DFT results

ωB97X-D3(BJ) run on gaseous Mo(PF3)3⁺, doublet, cation of: tris(trifluorophosphine)molybdenum finished: charge on the Mo atom from Hirshfeld population analysis (HPA) = 0.49 e, least positive Hirshfeld charge on one trifluorophosphine ligand = 0.14 e, most positive Hirshfeld charge on one trifluorophosphine ligand = 0.19 e, integrated spin density on the Mo atom (Hirshfeld partitioning) = 0.80, lowest Hirshfeld spin population on one trifluorophosphine ligand = 0.06, highest Hirshfeld spin population on one trifluorophosphine ligand = 0.08
r2SCAN-D4//ωB97X-D3(BJ) run on B(OH)⁺ formation from gas-phase BH(OH) (e⁻ + BH(OH) → B(OH)⁺ + H + 2e⁻) (remark: not checked against measurements) finished: thermochemical threshold E_th(0 K) = 11.98 eV
HSE06 run on Ge-doped tetragonal ZrO2 (P42/nmc, 12.5% cation substitution) with dopants sequentially filling adjacent cation planes perpendicular to the a axis of the polar phase, fully relaxed Zr28Ge4O64 supercell (remark: not checked against measurements; the tetragonal cell is distorted, and is tetragonal only on average) finished: calculated energy gap (counting any defect levels) = 5.61 eV
r2SCAN run on glassy InGaZnO4, O atom (bonded to 2 In and 1 Ga; 3.82 Å from the defect) at an O vacancy (charge 0; the missing O was bonded to 1 Ga and 2 Zn; nearest metals Ga at 1.5 Å, Zn at 1.5 Å, Zn at 2.2 Å, Ga at 3.2 Å and Ga at 3.6 Å) (remark: not checked against measurements; a learned potential made the glass; with the core hole its sign may differ) finished: initial-state O 1s core-level binding energy shift relative to the O average in the defect-free film = -0.36 eV, initial-state O 1s core-level binding energy shift relative to the same atom in the defect-free structure = 0.17 eV
rev-vdW-DF2 run on pristine (111) facet of Cu, ordered monolayer of the amine C6H7N (R-NH2 → RNH2*, R = phenyl), 4.55 molecules/nm², 2 per cell (remark: not every molecule is bonded to the surface) finished: mean count of surface attachment bonds = 0.5 per molecule, adsorbate nitrogen to surface copper bond length = 2.18 Å
RPBE//rev-vdW-DF2 run on CuAl (space group C2/m), (310) surface, outer planes as cut: Cu/Cu/Al/Cu at depths of 0.0/0.3/0.5/0.8 Å, axes: 12.1 × 4.1 × 6.9 Å (remark: not checked against measurements) finished: work function Φ = 4.35 eV
r2SCAN+rVV10 with HSE06 band edges run on 2H-tungsten diselenide (space group P63/mmc), B_Se finished: highest stable charge state = 0.00 e, lowest thermodynamically stable charge state = -1 e
r2SCAN molecular dynamics run on β-Si3N4(0001) with 6.0 F and 6.0 NH per nm², recoil ejection of NH from the surface, kick 50° from the outward normal at a random open azimuth to the group NH as a whole, which has 2 N-Si bonds to the surface and whose N lies 1.32 Å below the highest atom, 1.50 nm² cell at 0 K, one trajectory after a recoil of 11.63 eV finished: peak restoring force on the NH group = 7.47 eV/Å, increase in NH height at maximum force F_max = 0.62 Å, off-normal angle of the NH trajectory as it gets clear of the surface = 23 °, parallel kinetic energy E_∥ of NH on clearing the surface = 0.22 eV, ro-vibrational KE of NH upon detachment from the surface = 0.06 eV, slab kinetic energy as NH clears the surface = 1.81 eV
LDA run on wurtzite AlN with Be on 25% of the cation sites and Si on 25% of the cation sites, stress-free, one quasi-random Al24Be12Si12N48 cell, single domain (remark: not checked against measurements) finished: piezoelectric tensor element e33 = 1.31 C/m², piezoelectric tensor element e31 = -0.45 C/m², piezoelectric tensor element e15 = -0.24 C/m², effective piezoelectric stress coefficient e31,f of a clamped film = -0.79 C/m²
r2SCAN+rVV10 run on SiH(NMe2)3 adsorbed on Ge(100)-(2×1), with one H on each dimer atom, molecularly adsorbed at 0.78 per nm² (remark: not checked against measurements) finished: adsorption energy E_ads (negative = exothermic) = -0.62 eV
r2SCAN+rVV10 run on monoclinic (P21/c) HfO2 with Sb on 18.8% of the cation sites and compensating vacancies on 4.69% of the O sites, stress-free, one quasi-random Hf26Sb6O61 cell finished: mean Born effective charge on Sb atoms = 4.10 e, mean Born effective charge on Hf atoms = 5.24 e, mean Born effective charge on O atoms = -2.64 e
ωB97M-V/SMD//B3LYP-D4 run on first transition state in the aqueous cleavage of the Ge-Ge bond of GeH(GeH3)F-GeH3 (a cluster model of germanium) by HF, 3 further explicit waters, etchant at 1 mol/L, associative path; at this point: Ge-F forms and 2 H transfers finished: Ge-Ge Wiberg bond order (bond to the leaving group) = 0.97, IAO charge on the central Ge atom = 0.63 e, q_IAO(leaving Ge) = 0.27 e, WBI(Ge–F, forming) = 0.18